Simulation summary

We ran GGA-PBEsol on a rutile cell of 8 TiO$_2$ formula units with substitution of 2 Ta for Ti and 2 N for O (lowest arrangement found, stress-free, space group P1) (remark: not checked against measurements) and found that its lowest zone-center optical phonon (24-atom cell, no LO-TO splitting) is 42 cm-1 and its highest zone-center optical phonon (24-atom cell, no LO-TO splitting) is 915 cm-1. When W(110) with a top layer of composition W0.75Mn0.25 is calculated with r2SCAN+rVV10 (remark: the added element's arrangement is assumed), the work function is 4.88 eV. We ran rev-vdW-DF2//r2SCAN+rVV10 on the reaction O-H* + MoOCl4 → O-MoOCl3* + HCl at a full inhibitor layer of acetylacetone (enol) (bound by Hacac + OH* → C5H7O2* + H2O; 3.6 per nm²) on amorphous Al$_2$O$_3$ with 7.2 OH/nm² (1.11 nm² cell) (remark: not checked against measurements; from a constrained structure, not a true saddle; one patch of a glass that a learned potential made; the adsorbed precursor is ionized, so this holds only at about one per cell; the slab has a lower form) and found that its activation barrier (from the adsorbed state) is 2.10 eV. We ran r2SCAN-D4//PBE0-D3(BJ) on the gas-phase reaction TaF5(NH2Me) → TaF5 + MeNH2 (remark: not checked against measurements) and found that its bond dissociation enthalpy at 298 K is 137.9 kJ/mol. When the polar Pca2₁ phase of ZrO$_2$ with 18.8 cat.% Tm and compensating vacancies on 4.69% of O sites (stress-free, one quasi-random Zr26Tm6O61 cell) is calculated with HSE (remark: not checked against measurements; the polar phase is strongly distorted; 4f levels left out), the calculated band gap (counting any defect levels) is 5.20 eV. We ran HSE on substitutional N on the O site in amorphous In-Ga-O (In:Ga = 1:1) (mean over sites, Fermi level at the conduction band minimum, against ½N2 and ½O2) (remark: a learned potential made the glass; not checked against measurements, and a related check on crystals missed; a single hole may be bound too weakly) and found that its formation energy (charge 0) is 4.69 eV. When H2 adsorbed on a full inhibitor layer of aniline (bound by aniline + OH* → C6H6N* + H2O; 2.7 per nm²) on amorphous TiO2 with 4.1 OH per nm² (1.46 nm² cell) is calculated with transition-state theory on r2SCAN+rVV10 (remark: this method missed its lab check on layers' densities and losses; one patch of a glass that a learned potential made), the Arrhenius activation energy of molecular desorption (250 °C) is 0.06 eV, the log10 of the prefactor of molecular desorption in s⁻¹ (250 °C) is 13.2, the log10 of the rate constant of molecular desorption in s⁻¹ (150 °C) is 12.5, the log10 of the rate constant of molecular desorption in s⁻¹ (250 °C) is 12.6, the log10 of the rate constant of molecular desorption in s⁻¹ (350 °C) is 12.7 and the log10 of the rate constant of molecular desorption in s⁻¹ (450 °C) is 12.8. When the *Al(N(CH$_3$)$_2$)2 + *ScCl$_3$ → *Al(N(CH$_3$)$_2$)2Cl + *ScCl$_2$ step over the Al–Sc-terminated Al$_3$Sc (111) facet is calculated with rev-vdW-DF2 (remark: this method puts whole depositions too far uphill), the reaction energy (each species adsorbed separately) is 0.58 eV. We ran GGA-PBEsol on the Mn atom at the [1$\bar{1}$00]-axis symmetric tilt grain boundary on the (11$\bar{2}$2) plane of hcp Ru (one solute atom per 0.95 nm²) (remark: only its sign in r2SCAN was checked against measurements) and found that its Rice-Wang change in the work of separation per solute atom (negative if embrittling) (solute at its most stable site on either fracture surface) is -0.36 eV. We ran optB88-vdW//rev-vdW-DF2 on AlH$_2$(N(CH$_3$)$_3$)(a) → AlH(N(CH$_3$)$_3$)(a) + H(a) on molybdenum(110) (remark: this method puts whole depositions too far uphill) and found that its reaction energy (each species adsorbed separately) is -0.16 eV. When the aqueous-phase attack of the OH⁻ ion that cleaves the Si–N bond of Si(NH$_2$)(OH)$_2$-N(SiH$_3$)$_2$ (a cluster representing silicon nitride) (3 further explicit waters, etchant at 1 mol/L, associative path) is calculated with r2SCAN-D4/SMD//B3LYP-D4 (remark: this method missed its lab check), the Gibbs energy of the fourth transition state relative to the separated reactants (Si-N breaks, 25 °C) is 32.1 kJ/mol and the Gibbs energy of the product complex relative to the separated reactants (25 °C) is -33.7 kJ/mol. We ran scalar-relativistic r2SCAN on a two-atom system of uncharged Ag and W in free space (lowest electronic state found, the interaction energy over the bare nuclei's repulsion) (remark: not checked against measurements; lacks spin-orbit coupling, which matters here) and found that its screening function (1.1 Å apart) is 0.00342, its screening function (1.2 Å apart) is 0.00237, its screening function (1.3 Å apart) is 0.00165, its screening function (1.4 Å apart) is 0.00115, its screening function (1.5 Å apart) is 0.000786 and its screening function (1.6 Å apart) is 0.000530. When the intermediate in the aqueous cleavage of the Si-Ge bond of Si(GeH3)(OH)2-GeH3 (a cluster model of SiGe) by HCl (3 further explicit waters, etchant at 1 mol/L, its parts already together, direct path with no adduct; at this point: with the bond broken and a new group on the center) is calculated with B3LYP-D4/C-PCM, the Si-Ge distance (bond to the leaving group) is 4.546 Å, the Si-Cl distance (new bond) is 2.102 Å and the angle between the new bond and the bond to the leaving group is 67 degrees. When an O atom (bonded to 1 In and 3 Ga at 1.85 to 2.29 Å) in amorphous In-Ga oxide (In:Ga = 1:5) (defect-free, quenched sample 2) is calculated with HSE06 on r2SCAN geometries (remark: such values missed their lab check; a learned potential made the glass), the quadrupole coupling C_Q of ¹⁷O is -4.08 MHz. When a B$_{Si}$-K$_{i}$ pair in alpha-quartz O$_2$Si (P3$_2$21) (charge 0, C1 symmetry) is calculated with RPBE at r2SCAN's lattice (remark: the structure may be metastable in r2SCAN), the mean distance from B to 2 O neighbours (for the defect's B) is 1.442 Å. When the gas-phase dissociation HfCpMe3 → HfCpMe2 + CH3 is calculated with B2GP-PLYP-D3(BJ)//ωB97X-D3(BJ) (remark: not checked against measurements), the bond dissociation energy at 0 K is 3.36 eV. When an O atom (bonded to 2 In and 1 Ga; 3.27 Å from the defect) at an O vacancy (charge 0; the missing O was bonded to 2 In and 1 Ga; nearest metals Ga at 1.4 Å, In at 1.8 Å, In at 2.3 Å, Zn at 2.7 Å and Zn at 3.4 Å) in amorphous oxide with a metal composition of In:Ga:Zn = 4:2:3 is calculated with LAK on r2SCAN geometries (remark: such values missed their lab check; a learned potential made the glass), the quadrupole coupling C_Q of ¹⁷O is 4.94 MHz. We ran r²SCAN on an O atom (bonded to 3 In and 1 Ga; 3.59 Å from the defect) at interstitial H (charge -1; as a hydroxyl; nearest metals Ga at 2.7 Å, In at 2.8 Å, In at 2.8 Å, Zn at 2.9 Å and In at 2.9 Å) in InGaZnO$_4$ in the amorphous phase (remark: such values missed their lab check; a learned potential made the glass; it may ionize in a larger cell; metals trap two of the electrons, and in HSE06 such forms are almost never as stable as charge +1) and found that its quadrupole coupling C_Q of ¹⁷O is -2.26 MHz and its field-gradient asymmetry η is 0.69. We ran optB88-vdW//r2SCAN+rVV10 on the reaction [C4H10O3Si]H* + MoCl5 → [C4H10O3Si]MoCl4* + HCl at a full inhibitor layer of butyltrihydroxysilane (bound by Si(nBu)(OH)3 → SiC4H11O3* + ½ H2; 5.6 per nm²) on clean TiN(100) (1.78 nm² cell) (remark: not checked against measurements; from a constrained structure, not a true saddle) and found that its transition-state energy (relative to the separated reactants) is 4.62 eV. We ran HISS + transition-state theory with a kT/h prefactor on a regular O atom near the interface of amorphous Al2O3 on amorphous InGaZnO4 (0.2 Å into the amorphous InGaZnO4 from interface 1, total charge +1, reaction: O-H → H on another O, sought towards the channel's middle) (remark: one path at one site in one model; not checked against measurements) and found that its log10 of the zero-point-corrected reverse rate per second (at 125 °C) is 9.8 and its log10 of the zero-point-corrected reverse rate per second (at 400 °C) is 11.3. We ran PBE0-D3(BJ)/SMD//B3LYP-D4 on F⁻ attack in aqueous solution that breaks the Si–Si bond of Si(OH)F-Si on a (100)-type edge of a ten-atom silicon cage passivated with hydrogen (3 further explicit waters, etchant at 1 mol/L, associative path) (remark: this method missed its lab check; in ωB97M-V/SMD it lies below a neighboring minimum, so is no barrier from that side) and found that its Gibbs energy of the first transition state relative to the separated reactants (Si-F forms, 25 °C) is 27.8 kJ/mol. We ran TASK on r2SCAN geometries on β-phase Ga$_2$O$_3$ (C2/m) doped on Ga sites to W/(W + Ga) = 1.67 at.% (6.3×10²⁰ W atoms/cm³) (periodic array of neutral dopants, site beside 6 O, at the undoped r2SCAN lattice, site symmetry m, no spin-orbit coupling) (remark: not checked against measurements) and found that its band velocity relative to the undoped band's (corrected for the array's band folding, conduction band, at the level that one electron per dopant would reach) is 0.99, its spectral weight kept by the unfolded band (conduction band, at the level that one electron per dopant would reach) is 98 %, its share of the band on W (conduction band, at the level that one electron per dopant would reach) is 0.5 % and its share of the band on the replaced atom before doping (conduction band, at the level that one electron per dopant would reach) is 0.9 %. When a Si dangling bond (backed by three Si, a model of the Pb1 centre) near the interface of interface between SiO$_2$ and Si(001) in model 3 (1.0 Å into the Si from interface 1, total charge 0, reaction: Si-H → bare Si + H in a nearby bond) is calculated with RPBE (remark: one path at one site in one model; the same calculation in HSE06 missed its lab check), the forward barrier is 2.36 eV, the reverse barrier is 0.49 eV and the reaction energy (final less initial state) is 1.86 eV. When SiCH3* dissociation to CH3* + Si* at the (111) surface of copper is calculated with harmonic transition-state theory on rev-vdW-DF2 (remark: this method missed its lab check on barriers), the log10 of the forward rate constant in s⁻¹ (200 °C) is -3.1, the log10 of the forward rate constant in s⁻¹ (300 °C) is -0.3, the log10 of the forward rate constant in s⁻¹ (400 °C) is 1.6 and the log10 of the backward rate constant in s⁻¹ (300 °C, per site at unit coverages) is 9.8.